DFT results

pristine W(110), surface W atom (bonded to 10 W, and to Cl of the adsorbate; level with the adsorbate-free surface's top heavy atom; one of 2 alike) beside reacted ClF3 (split into Cl (on W) and 3 × F (on W)), 0.88 nm⁻² coverage
functional: r2SCAN+rVV10
remark: other products may be lower
shortest W–W bond length: 2.62 Å
largest bond length d(W–W): 3.19 Å
distance from surface W to the bonded Cl atom of the adsorbate: 2.48 Å